Calculated properties

With DFT (PBEsol), we obtain for zinc atoms randomly occupying cobalt lattice sites in cubic CoSi2 (Fm-3m) (2.9 per 100 lattice sites, or 9% of the Co sites) a minimum Zn–Zn nearest-neighbor distance of 3.79 angstrom, a smallest separation between any zinc atom and its nearest cobalt neighbour of 3.73 angstrom, a smallest separation between any zinc atom and its nearest silicon neighbour of 2.40 angstrom, a minimum Co–Co nearest-neighbor distance of 3.75 angstrom, a smallest separation between any cobalt atom and its nearest silicon neighbour of 2.23 angstrom and a minimum Si–Si nearest-neighbor distance of 2.54 angstrom.